Computed values

Crystal & Case & Theory & Result \\
\hline
gaseous InHMe⁻ & singlet, anion of: hydrido(methyl)indium & ωB97X-D3(BJ) & zero-point energy 1.020 eV; harmonic wavenumber of the lowest-frequency vibration 116 cm-1; harmonic wavenumber of the highest-frequency mode 3087 cm-1 \\
gaseous WCl5(NHMe)⁻ & doublet, anion of: pentachloro(methylamido)tungsten & ωB97X-D3(BJ) & zero-point energy 1.658 eV \\
gaseous CoOI⁺ & quartet, rearranged, cation of: iodooxocobalt & ωB97X-D3(BJ) & zero-point energy 0.087 eV \\
gaseous AlCl(NH2) & name: amidochloroaluminium & ωB97X-D3(BJ) & zero-point energy 0.729 eV; harmonic wavenumber of the lowest-frequency vibration 176 cm-1; harmonic wavenumber of the highest-frequency mode 3703 cm-1 \\
gaseous Al(OAc)2 & name: bis(acetato)aluminium & ωB97X-D3(BJ) & zero-point energy 2.848 eV \\
gaseous Te(OMe)2⁻ & doublet, anion of: dimethoxotellurium & ωB97X-D3(BJ) & zero-point energy 2.187 eV \\
gaseous Al(SiH3)3⁻ & doublet, anion of: tris(silyl)aluminium & ωB97X-D3(BJ) & zero-point energy 1.986 eV \\
gaseous IrCl3Br⁻ & triplet, anion of: bromotrichloroiridium & ωB97X-D3(BJ) & zero-point energy 0.120 eV; harmonic wavenumber of the lowest-frequency vibration 20 cm-1; harmonic wavenumber of the highest-frequency mode 367 cm-1 \\
gaseous P(CF3)3 & name: tris(trifluoromethyl)phosphine & ωB97X-D3(BJ) & zero-point energy 1.234 eV \\
gaseous FeOBr2⁻ & sextet, anion of: dibromooxoiron & ωB97X-D3(BJ) & zero-point energy 0.107 eV \\
gaseous ZrFCl3 & name: trichlorofluorozirconium & ωB97X-D3(BJ) & zero-point energy 0.160 eV; harmonic wavenumber of the lowest-frequency vibration 100 cm-1; harmonic wavenumber of the highest-frequency mode 692 cm-1 \\
gaseous RuO2I2⁻ & doublet, anion of: diiododioxoruthenium & ωB97X-D3(BJ) & zero-point energy 0.179 eV; harmonic wavenumber of the lowest-frequency vibration 30 cm-1; harmonic wavenumber of the highest-frequency mode 986 cm-1 \\
gaseous SiH3(vinyl)⁺ & doublet, cation of: vinylsilane & ωB97X-D3(BJ) & zero-point energy 1.759 eV \\
gaseous GaMe(NHMe)⁺ & singlet, cation of: methyl(methylamido)gallium & ωB97X-D3(BJ) & zero-point energy 2.476 eV \\
gaseous InCl2(NMe2) & name: dichloro(dimethylamido)indium & ωB97X-D3(BJ) & zero-point energy 2.298 eV \\
gaseous Co(tmeda)⁺ & triplet, cation of: (tetramethylethylenediamine)cobalt & ωB97X-D3(BJ) & zero-point energy 6.212 eV \\